HISS run on amorphous indium hafnium zinc oxide (In:Hf:Zn = 3:1:2 in atomic ratio) with interstitial hydrogen, Fermi level at the conduction band minimum, against ½H2 (remark: a learned potential made the glass; the activation energy is too high, to judge by measurements on In-Ga-Zn oxides) finished: standard deviation over samples of the lowest formation energy plus long-range migration barrier (charge +1) = 0.06 eV